Simulation summary

Task: estimate the r2SCAN-D4/SMD//B3LYP-D4 result for the aqueous Ge(OH)3-Cl + HF reaction (Ge-Cl cleavage) (3 additional explicit H₂O, etchant at 1 mol L⁻¹, associative reaction path) (remark: this method missed its lab check; the change with temperature is unreliable).
Answer: log10 of the per-bond transition state theory rate in s⁻¹ at 80 °C in 1 M etchant 7.5

Q: What does PBE0-D3(BJ) give for gaseous cyclo[C(CHCH2)CHCHCHCHCH]?
A: The nearest-neighbor C-H distance is 1.080 Å, the longest bonded C-H distance is 1.09 Å, the r_min(C–C) is 1.330 Å and the d_max(C-C) is 1.46 Å.